We ran r2SCAN+rVV10 on hexagonal NdRh3B2 in P6/mmm and found that its bulk modulus is 222 GPa.